{"formula": "LiMgPtSb", "sg": "F-43m", "case": "neutral Mg-on-Li antisite, 32-atom cell, from the pure elements", "xc": "SevenNet-0 (machine-learned potential)", "formation energy E_f [eV]": 0.8}
{"formula": "Ge3Si", "sg": "P3", "case": "neutral Si vacancy (V_Si) (site 2 of 3), 72-atom cell, Ge-rich", "xc": "SevenNet-l3i5 (machine-learned potential)", "formation energy E_f [eV]": 1.6}